Simulation summary

TiReTe4 in P-6m2, at 2 GPa by DFT-LDA => density of electronic states g(E) within roughly 0.2 eV on either side of the Fermi level 0.761 states/eV per atom
RuIrGeSi in No. 99, +1% equibiaxial strain in (001) by GGA-PBEsol => density of electronic states g(E) within roughly 0.2 eV on either side of the Fermi level 0.543 states/eV per atom, average Fermi velocity 4.357 10⁵ m/s, strain energy E_s 2.617 meV/atom, direction-averaged in-plane stress σ_ip (positive for tension) 2.991 GPa
TaAl in P4/mmm by GGA-PBE (remark: doubtful) => density of electronic states g(E) within roughly 0.2 eV on either side of the Fermi level 0.370 states/eV per atom
Au3In4Sn in P4mm, on the lattice of Cu3In4Sn by rev-vdW-DF2 (remark: doubtful) => density of electronic states g(E) within roughly 0.2 eV on either side of the Fermi level 0.378 states/eV per atom
Y2PCl3 in No. 123 by DFT-LDA => density of electronic states g(E) within roughly 0.2 eV on either side of the Fermi level 0.305 states/eV per atom
cubic BaFeO3, -1% equibiaxial strain in (001) by GGA-PBEsol => density of electronic states g(E) within roughly 0.2 eV on either side of the Fermi level 0.215 states/eV per atom, electron spin polarization in an energy window around E_F -17.73 %, maximum atom-resolved spin moment 2.701 μ_B, strain energy E_s 2.147 meV/atom, direction-averaged in-plane stress σ_ip (positive for tension) -3.064 GPa
α-zirconium by GGA-PBE => density of electronic states g(E) within roughly 0.2 eV on either side of the Fermi level 1.014 states/eV per atom
tantalum niobium carbide TaNbC2 in No. 156, constrained to the TaNbN2 lattice by GGA-PBE => density of electronic states g(E) within roughly 0.2 eV on either side of the Fermi level 0.655 states/eV per atom, average Fermi velocity 3.922 10⁵ m/s
tungsten mononitride (WN) in No. 186 by GGA-PBE => density of electronic states g(E) within roughly 0.2 eV on either side of the Fermi level 0.687 states/eV per atom, average Fermi velocity 3.956 10⁵ m/s
Si4C3Ge in No. 8, under uniaxial strain of +2% in the [001] direction by revPBE => density of electronic states g(E) within roughly 0.2 eV on either side of the Fermi level 0.117 states/eV per atom
ReSSe in R3m by PBE+D3(BJ) => density of electronic states g(E) within roughly 0.2 eV on either side of the Fermi level 0.702 states/eV per atom, average Fermi velocity 3.477 10⁵ m/s, Hill shear modulus 27.46 GPa, E_VRH 70.70 GPa, second-order elastic constant C11 146.8 GPa, second-order elastic constant C12 5.07 GPa
hafnium(III) nitride (HfN) in No. 225, constrained to the NbN lattice by GGA-PBE => density of electronic states g(E) within roughly 0.2 eV on either side of the Fermi level 0.291 states/eV per atom, average Fermi velocity 11.24 10⁵ m/s
molybdenum tin sulfide MoSnS4 in No. 12 by GGA-PBEsol => density of electronic states g(E) within roughly 0.2 eV on either side of the Fermi level 0.424 states/eV per atom
VZrS2Se2 in No. 164, +3% equibiaxial strain in (0001) by DFT-LDA => density of electronic states g(E) within roughly 0.2 eV on either side of the Fermi level 0.537 states/eV per atom, electron spin polarization in an energy window around E_F 75.97 %, maximum atom-resolved spin moment 1.167 μ_B
zirconium molybdenum ruthenium silicide Zr2MoRu3Si3 in No. 38 by rSCAN (remark: doubtful: the average over energy may be far from the value at the Fermi level itself, and can even change the other way) => density of electronic states g(E) within roughly 0.2 eV on either side of the Fermi level 0.545 states/eV per atom
TiNb2CN2 in No. 156 by AM05 => density of electronic states g(E) within roughly 0.2 eV on either side of the Fermi level 0.457 states/eV per atom
titanium niobium nitride Ti3NbN4 in No. 123, under uniaxial strain of +1.2% in the [110] direction by GGA-PBE => density of electronic states g(E) within roughly 0.2 eV on either side of the Fermi level 0.437 states/eV per atom, σ_uniaxial (tensile > 0) 6.220 GPa
intermetallic ZnPb in No. 51 by GGA-PBEsol => density of electronic states g(E) within roughly 0.2 eV on either side of the Fermi level 0.422 states/eV per atom, average Fermi velocity 10.60 10⁵ m/s
intermetallic PdFe2 in No. 15 by GGA-PBEsol => density of electronic states g(E) within roughly 0.2 eV on either side of the Fermi level 0.916 states/eV per atom, electron spin polarization in an energy window around E_F -68.49 %, maximum atom-resolved spin moment 2.718 μ_B
intermetallic HfTi3 in No. 187, constrained to the HfZr3 lattice by GGA-PBE => density of electronic states g(E) within roughly 0.2 eV on either side of the Fermi level 1.297 states/eV per atom, average Fermi velocity 2.251 10⁵ m/s
intermetallic ZrNb3 in No. 65, biaxially strained by +2.4% in the (001) plane, cell otherwise fixed by GGA-PBE => density of electronic states g(E) within roughly 0.2 eV on either side of the Fermi level 1.627 states/eV per atom, average Fermi velocity 3.402 10⁵ m/s
intermetallic PdNi in No. 166, under uniaxial strain of -1% in the [11-20] direction by GGA-PBE => density of electronic states g(E) within roughly 0.2 eV on either side of the Fermi level 1.627 states/eV per atom, average Fermi velocity 2.802 10⁵ m/s, electron spin polarization in an energy window around E_F -77.48 %, maximum atom-resolved spin moment 0.801 μ_B, strain energy E_s 0.856 meV/atom, σ_uniaxial (tensile > 0) -1.993 GPa
NbPF in No. 65, under uniaxial strain of -2.4% in the [010] direction by GGA-PBEsol => density of electronic states g(E) within roughly 0.2 eV on either side of the Fermi level 0.476 states/eV per atom, σ_uniaxial (tensile > 0) -8.730 GPa
InB2As3 in No. 42 by DFT-LDA => density of electronic states g(E) within roughly 0.2 eV on either side of the Fermi level 0.080 states/eV per atom